Calculated properties

clean Al(111), O atom (in O3Ru; bonded to Ru) of reacted RuO4 (split into O3Ru (on Al) and O (on Al)), coverage 0.91 per nm² by r²SCAN ΔSCF on r²SCAN+rVV10 geometries (remark: not checked against measurements; other products may be lower) → O 1s BE shift (after adding the work function of the surface without adsorbates, reference: O attached to Ru in RuO₄ vapor) -5.83 eV, O 1s BE shift, initial-state part (adsorbate-free surface WF added, reference: O bonded to Ru in gas-phase RuO₄) -2.18 eV, O 1s BE shift due to final-state effects, referenced to O bound to Ru in RuO₄ vapor (WF of the adsorbate-free surface added to the BE) -3.65 eV
amorphous mixed oxide of indium, gallium and zinc in the atomic proportions 2:1:3, O atom (of a hydroxyl; neighbours Zn at 2.00 Å (which has 4 O), In at 2.14 Å (5 O), In at 2.15 Å (5 O); H at 0.980 Å; 0.98 Å from the defect) at an O vacancy with two H 3.6 and 3.9 Å away (charge +2; as one H on metal and a hydroxyl; the missing O was bonded to 1 In and 3 Zn; the metals nearest to the vacant site are Zn at 1.7 Å, Zn at 2.2 Å, Zn at 2.2 Å, In at 2.5 Å and Zn at 3.0 Å) by r²SCAN ΔSCF (remark: a learned potential made the glass; without the cell's charged background, about 0.2 eV higher per unit of positive charge) → EB(O 1s) − ⟨EB(O 1s, defect-free film)⟩ 1.99 eV
unfunctionalized (0001) face of hexagonal La₂O₃, surface O atom (bonded to 4 La; 0.8 Å below the adsorbate-free surface's top heavy atom; one of 2 alike) beside reacted NF3 (split into NO (with O from the slab, on La and O) and 3 × F (on La)), coverage 0.83 per nm² by r²SCAN ΔSCF on r²SCAN+rVV10 geometries (remark: its lab check passed, but had no case like this; the substrate's O line converged slowly; other products may be lower; a little less sure, as it converged slowly) → O 1s CLS relative to the substrate component -0.01 eV, relaxation contribution to the O 1s chemical shift with respect to the substrate peak 0.18 eV
m-ZrO₂, Mg_{Zr}-Hf_{Zr} pair, charge -2, atom: O with 2 Zr at 2.10 to 2.23 Å, 1 Hf at 2.17 Å and 1 Mg at 2.26 Å, 2.2 Å from the defect by r²SCAN ΔSCF (remark: such values missed their lab check) → oxygen 1s core-electron binding energy minus its value at the same site in the defect-free lattice -0.73 eV, O 1s core-level shift with respect to the site-averaged pristine bulk value -0.50 eV, initial-state contribution to the O 1s core-level shift relative to the same site in the perfect crystal -0.80 eV, final-state relaxation contribution to the O 1s BE shift from the perfect-lattice value at the same site 0.07 eV
amorphous In-Zn-O with In:Zn = 5:1, O atom (neighbours In at 2.01 Å (which has 6 O), In at 2.12 Å (6 O), In at 2.16 Å (5 O); 2.68 Å from the defect) at interstitial H (charge -1; as H on metal; nearest metals In at 1.8 Å, Zn at 1.9 Å, In at 2.8 Å, Zn at 2.9 Å and In at 2.9 Å) by r²SCAN ΔSCF (remark: not checked against measurements; a learned potential made the glass; usually not the lowest form at this charge; without the cell's charged background, about 0.2 eV higher per unit of positive charge) → EB(O 1s) − ⟨EB(O 1s, defect-free film)⟩ -0.59 eV
amorphous Ga-Zn-O with Ga:Zn = 1:5, O atom (neighbours Ga at 1.98 Å (which has 4 O), Zn at 1.99 Å (4 O), Zn at 2.01 Å (4 O), Zn at 2.01 Å (4 O); 2.51 Å from the defect) at interstitial H (charge -1; as H on metal; nearest metals Zn at 1.7 Å, Ga at 1.8 Å, Zn at 2.2 Å, Zn at 3.0 Å and Zn at 3.1 Å) by LAK ΔSCF on r²SCAN geometries (remark: not checked against measurements; a learned potential made the glass; usually not the lowest form at this charge; without the cell's charged background, about 0.2 eV higher per unit of positive charge) → EB(O 1s) − ⟨EB(O 1s, defect-free film)⟩ 0.13 eV
clean Cu(100), O atom (bonded to 4 Cu of the surface) of adsorbed atomic O, coverage 0.99 per nm² by r²SCAN ΔSCF on r²SCAN+rVV10 geometries (remark: not checked against measurements) → O 1s BE shift from O with 2 bonded H neighbors in H₂O vapor (WF of the adsorbate-free surface added) -6.06 eV, initial-state O 1s binding energy shift (vs. O bound to 2 H in gaseous H₂O, work function of the adsorbate-free surface added) 0.33 eV, final-state (FS) term of the O 1s CLS (ref. O bound to 2 H in H₂O gas, adsorbate-free surface WF added) -6.39 eV
amorphous SiO₂ with 4.1 OH groups/nm², O atom (in a molecule with no bond to the surface; bonded to H and C; accepting 2 H bonds from O, donating an H bond to O) of intact adsorbed tBuOH, coverage 0.69 per nm² by r²SCAN ΔSCF on r²SCAN+rVV10 geometries (remark: not checked against measurements; one small patch, and a learned potential made the glass; the surface is metastable, as it has a lower form) → core-level O 1s binding-energy shift (relative to O bonded to H and C in gaseous tBuOH) 0.44 eV, initial-state part of the O 1s shift (relative to O bonded to H and C in gaseous tBuOH) 1.69 eV, final-state (screening) part of the O 1s shift (relative to O bonded to H and C in gaseous tBuOH) -1.25 eV
α-Al₂O₃ [#167], La_{Al}-Hf_{Al} pair, charge +1, atom: O with 2 Al at 1.86 to 1.87 Å, 1 Hf at 2.07 Å and 1 La at 2.55 Å, 2.1 Å from the defect by r²SCAN ΔSCF (remark: such values missed their lab check) → EB(O 1s) − EB(O 1s, perfect crystal) 0.00 eV, initial-state contribution to the O 1s core-level shift relative to the perfect crystal 0.37 eV, final-state relaxation contribution to the O 1s BE shift from the perfect-lattice value -0.37 eV
amorphous Ga-Zn-O with Ga:Zn = 1:2, O atom (neighbours Ga at 1.83 Å (which has 4 O), Zn at 1.92 Å (3 O), Zn at 2.03 Å (4 O); 2.67 Å from the defect) at an O vacancy holding one H (charge -1; as H on metal; the missing O was bonded to 1 Ga and 3 Zn; nearest metals Zn at 1.3 Å, Ga at 1.7 Å, Zn at 2.0 Å, Zn at 2.1 Å and Zn at 3.2 Å) by HSE06 ΔSCF on r²SCAN geometries (remark: not checked against measurements; a learned potential made the glass; it may ionize in a larger cell; metals trap two of the electrons, and in HSE06 such forms are almost never as stable as charge +1; without the cell's charged background, about 0.2 eV higher per unit of positive charge) → EB(O 1s) − ⟨EB(O 1s, defect-free film)⟩ -0.96 eV
a-Al₂O₃-coated a-InGa₃Zn₂O₈, O atom (bonded to 4 Al at 1.94 to 2.17 Å; 2.7 Å from the defect's centre; 2.0 Å into the amorphous Al2O3 from the interface) at an O vacancy (charge +2; 1.9 Å into the amorphous Al2O3 from the interface) in a stack by PBEsol ΔSCF on HSE06 geometries (remark: atoms' shifts narrowly missed their lab check; one small model of the interface) → O 1s XPS peak shift toward higher binding energy from the average position inside the amorphous Al₂O₃ before the defect is introduced 0.90 eV, O 1s core-level shift in the initial-state approximation, relative to the average for atoms inside the amorphous Al₂O₃ in the absence of the defect 1.38 eV, final-state contribution to the O 1s core-level shift relative to the mean line inside defect-free amorphous Al₂O₃ -0.48 eV
amorphous In-Zn oxide (In:Zn = 2:1), O atom (neighbours Zn at 2.18 Å (which has 4 O), In at 2.21 Å (6 O), In at 2.23 Å (5 O), In at 2.28 Å (6 O)), defect-free, quenched sample 5 by HSE06 ΔSCF on r²SCAN geometries (remark: not checked against measurements; a learned potential made the glass) → EB(O 1s) − ⟨EB(O 1s, defect-free film)⟩ -0.14 eV
pristine (010) facet of β-phase Ga₂O₃, O atom (bonded to C, and to Ga of the surface) of intact adsorbed acetylacetone (enol), coverage 0.73 per nm² by r²SCAN ΔSCF on r²SCAN+rVV10 geometries (remark: not checked against measurements; the surface is metastable, as it has a lower form; at best metastable, as a reacted form is lower; a bond of the surface opens) → ΔBE(O 1s) relative to gas-phase acacH (O bonded to C) 0.55 eV, initial-state part of the O 1s shift (relative to O bonded to C in gaseous Hacac) 1.69 eV, ΔBE_fs(O 1s) relative to O bonded to C in gas-phase Hacac -1.14 eV
amorphous Ga-Zn-O with Ga:Zn = 2:1, O atom (neighbours Ga at 1.89 Å (which has 3 O), Ga at 1.89 Å (4 O), Zn at 1.95 Å (4 O); 3.06 Å from the defect) at an O vacancy (charge 0; the missing O was bonded to 3 Ga; nearest metals Ga at 1.3 Å, Ga at 1.8 Å, Ga at 2.9 Å, Zn at 3.4 Å and Ga at 3.5 Å) by r²SCAN ΔSCF (remark: not checked against measurements; a learned potential made the glass; includes a lasting rearrangement of the glass) → EB(O 1s) − ⟨EB(O 1s, defect-free film)⟩ -0.46 eV
GeO₂/Ge(111), O atom (bonded to 2 Ge at 1.73 to 1.79 Å with an angle of 136°; 3.6 Å from the defect's centre; 0.5 Å into the amorphous GeO2 from the interface) at a Ge dangling bond (backed by three Ge) (charge 0; spin moment 1 μB; 1.0 Å into the Ge from the interface) in a stack by r²SCAN ΔSCF on HSE06 geometries (remark: atoms' shifts narrowly missed their lab check; one small model of the interface; the mean of any spin-split line) → O 1s XPS peak shift toward higher binding energy from the average position inside the amorphous GeO₂ before the defect is introduced -0.94 eV
HfO₂/SiO₂ (IL)/Si(110), O atom (bonded to 1 Si at 1.63 Å and 2 Hf at 2.10 to 2.40 Å; 2.3 Å from the defect's centre; 0.3 Å into the amorphous HfO2 from the SiO2/HfO2 interface nearest the channel's upper face) at an O vacancy (charge 0; 0.9 Å into the amorphous HfO2 from the SiO2/HfO2 interface nearest the channel's upper face) in a stack by HSE06 ΔSCF (remark: atoms' shifts narrowly missed their lab check; one small model of the interface) → O 1s core-level shift relative to the same atom in the defect-free structure 0.35 eV